With LAK on r2SCAN geometries, we obtain for an O atom (bonded to 1 In and 2 Ga; 2.11 Å from the defect) at interstitial H (charge +1; as a hydroxyl; nearest metals In at 2.6 Å, In at 2.6 Å, Zn at 2.8 Å, Ga at 3.0 Å and Ga at 3.0 Å) in amorphous InGaZnO4 with a low mass density of 5.53 g cm⁻³ (remark: such values missed their lab check; a learned potential made the glass) a quadrupole coupling C_Q of ¹⁷O of 4.02 MHz.